Calculations on monoclinic Sn4SbTe2Se (P2/m, no. 10) with r2SCAN+rVV10 yield a CIELAB lightness of 88, a CIE a* of 2, a b* (CIELAB color) of 0.00 and a chroma in the CIE L*a*b* colour space of 2.
With r²SCAN, we obtain for Ni7AlP2 (I4/mmm) a CIELAB lightness of 81, a CIE a* of 1, a b* (CIELAB color) of 5 and a chroma in the CIE L*a*b* colour space of 5.
With r²SCAN, we obtain for Ba2ZnIn2 (C2/m) a CIELAB lightness of 76, a CIE a* of -1, a b* (CIELAB color) of -2 and a chroma in the CIE L*a*b* colour space of 3.
With r²SCAN, we obtain for orthorhombic AgAu2Zn (Cmmm, no. 65) a CIELAB lightness of 89, a CIE a* of 0.00, a b* (CIELAB color) of 16 and a chroma in the CIE L*a*b* colour space of 16.